DFT results

defect complex V_O + 2 H near the heterointerface of an amorphous SiO2 film on amorphous InGaZnO4, 5.6 Å into the amorphous SiO2 from interface 1
functional: HISS
remark: one site in one model; one charge is only metastable; the same calculation in HSE06 missed its lab check
(+2/+1) charge transition level above the VBM of amorphous InGaZnO4: 5.00 eV
(+2/0) charge transition level above the VBM of amorphous InGaZnO4: 4.32 eV
(+1/0) charge transition level above the VBM of amorphous InGaZnO4: 3.64 eV

V_O defect in the interface region of a-Al2O3 on a-InGaZnO4, 5.1 Å into the amorphous InGaZnO4 from interface 1, at a site bonded to 2 Ga + 2 Zn
functional: TASK
remark: one site in one model; one charge is only metastable; the glass itself may hold the carrier; includes a wider rearrangement of the stack; not converged with the cell's size; a lower structure may be missing; the same calculation in HSE06 missed its lab check
(+2/0) charge transition level above the VBM of amorphous InGaZnO4: 2.62 eV